Computed values

Calculations on Rb3InNp3S8 (space group R-3m, no. 166) with r²SCAN+rVV10 yield a n(Np 5f) per atom summed over filled states of 4.1, a normalized first moment of the occupied Np 5f projected density of states about EF of -0.94 eV, a n(S 3p) per atom summed over filled states of 4.7 and a normalized first moment of the occupied S 3p projected density of states about EF of -3.01 eV.
With r²SCAN, we obtain for CoGa2Se4 (space group I-4, no. 82) a valence-band separation Ev1 − Ev2 within the VBM spin channel of 0.10 eV.
Calculations on Ca2SiN2 (space group Cmce) with r²SCAN yield a principal component of the electric field gradient at the silicon site of 7.32 ×10²¹ V/m² and a silicon electric field gradient (EFG) asymmetry parameter of 0.30.
With r²SCAN+rVV10, we obtain for CsYUSe5 (space group Cmcm, no. 63) a n(Se 4p) per atom summed over filled states of 4.5 and a barycentre of the filled part of the Se 4p band referenced to the valence band edge Ev of -2.48 eV.
Calculations on Sr7Ca (space group Fm-3m, no. 225) with r²SCAN yield an incompressibility of 12 GPa.
Calculations on PtO (space group P42/mmc) with r²SCAN yield a DOS at the Fermi level of 0.12 per eV per atom.
Calculations on La2Cu2Zn3 (space group C2/m, no. 12) with r²SCAN yield a mean atoms-in-molecules (AIM) charge on La of 1.18 e, a mean atoms-in-molecules (AIM) charge on Cu of -0.65 e and a mean atoms-in-molecules (AIM) charge on Zn of -0.35 e.
With r²SCAN, we obtain for Sc6SbAs3S2 (space group C2/m) an incompressibility of 89 GPa.
With r²SCAN, we obtain for SrCa3Si4 (space group Pmm2, no. 25) a Drude plasma frequency of 2.46 eV, a Fermi-surface rms average of vF of 4.03 ×10⁵ m/s, a ρ0λ product of 35.7 ×10⁻¹⁶ Ω m², a ħω_p,min of 1.63 eV, a max. plasma freq. of 3.07 eV and an electrical resistivity times electron mean free path (ρ·λ) for transport along the best axis of 23.9 ×10⁻¹⁶ Ω m².
Calculations on CuInF5 (space group C2/c, no. 15) with r²SCAN shifted to the HSE06 gap yield a direct absorption onset at α = 1 μm⁻¹ of 4.96 eV, a calculated absorption edge offset above Eg of 0.12 eV, a direct absorption onset at α = 10 μm⁻¹ of 5.94 eV, an α_direct at λ = 589 nm of 0.00 per μm and an ideal solar cell efficiency η (thickness L = 0.5 μm, direct absorption) of 0.0 %.
With r²SCAN, we obtain for LaScAgGa (space group F-43m) a n(La 5d) per atom summed over filled states of 2.5, a normalized first moment of the occupied La 5d projected density of states about EF of -2.21 eV, a n(La 4f) per atom summed over filled states of 0.2, a normalized first moment of the occupied La 4f projected density of states about EF of -1.53 eV, a n(Sc 3d) per atom summed over filled states of 1.5 and a normalized first moment of the occupied Sc 3d projected density of states about EF of -1.52 eV.
Calculations on ScRh2Ge (space group I4/mmm, no. 139) with r²SCAN yield an absorptive part of the interband relative permittivity at 0.5 eV of 12, an absorptive part of the interband relative permittivity at 0.75 eV of 14, an absorptive part of the interband relative permittivity at 1 eV of 14, an absorptive part of the interband relative permittivity at 1.25 eV of 13, an absorptive part of the interband relative permittivity at 1.5 eV of 14 and an absorptive part of the interband relative permittivity at 2 eV of 16.